First-principles data

RPBE ΔSCF on r2SCAN+rVV10 geometries run on clean Ru(0001), W atom (in Cl3OW; bonded to O and 3 Cl, and to 2 Ru of the surface) of reacted WOCl4 (split into Cl3OW (on Ru) and Cl (on Ru)), coverage 0.99 per nm² (remark: its lab check passed, but had no case like this; its calibration, in a metal, may not carry over; other products may be lower; less sure for a transition metal in a compound) finished: Fermi-referenced W 4f7/2 XPS binding energy calibrated to a single measured peak = 32.59 eV
r2SCAN on HSE06 geometries run on monoclinic InGaZnO4 (space group P2/m), vacancy on the indium sublattice adjacent to silicon on the gallium site, Ga and Zn ordered in rows, charge -1, spin 1/2, on the In site with 6 O at a mean 2.19 Å, about C1 symmetry, nucleus: In with 6 O at 2.13 to 2.23 Å, 5.1 Å from the atom with the most spin (remark: the isotropic part lacks core polarization) finished: isotropic part of the ¹¹⁵In hyperfine interaction = -9.22 MHz, axial hyperfine parameter b for indium-115 (with A∥ = a + 2b) = 0.24 MHz
r2SCAN+rVV10 run on Si30C10O55H30 supercell representing OSG (SiCOH) with 1 terminal methyl per 3 Si, one CO molecule, at one cell's bottleneck, centred 1.69 Å from the nearest atom of the undisturbed glass, closest contact O to H 2.41 Å, at the transition state (remark: the glass is a bond-switching model) finished: largest harmonic wavenumber of the guest species with the host immobilized = 2170 cm⁻¹, 2nd highest harmonic vibrational wavenumber of the guest in the rigid glass = 210 cm⁻¹, harmonic vibrational frequency of the guest's 3rd highest mode with the glass atoms frozen = 170 cm⁻¹, 4th highest harmonic frequency from the guest-only partial Hessian = 140 cm⁻¹, 5th highest harmonic frequency from the guest-only partial Hessian = 120 cm⁻¹
RPBE//r2SCAN+rVV10 run on initially bare Ni(111), after adsorbing 6.4 H per nm², reaction 1/2 H2(g) → H(surface), 0.62 nm² cell (remark: r2SCAN+rVV10 missed its lab check; its electronic state is in doubt) finished: average reaction energy from zero to this coverage = -0.37 eV, interval-averaged reaction energy (coverage from 4.8/nm² to the current coverage) = -0.40 eV